First-principles data

The (010) face of Sc2ZrNiAu2Al3 (Amm2) (6.2 Å thick film) was studied in r2SCAN+rVV10, where its surface formation energy equals 1.94 J/m2.
Within DFT-r2SCAN, the (110) surface of FeCoZn (I4mm) (10.1 Å film) is found to have a surface formation energy of 1.85 J/m2.